the transition state for diffusion of O into the Mo/Si-terminated tetragonal MoSi2(110) surface, the most weakly bound atom of an adsorbed layer of 5.6 O atoms/nm² (3 per cell), with the others left on the surface, between its most stable site up to 2.15 Å deep and that 2.15 to 4.3 Å deep
functional: rev-vdW-DF2
perpendicular height of oxygen measured from the outermost atoms of the clean surface: -2.97 Å
shortest O–Si distance: 1.84 Å
shortest O–Mo distance: 2.04 Å
shortest distance from this oxygen atom to another oxygen atom of the layer: 4.54 Å
net Bader charge of O: -1.65 e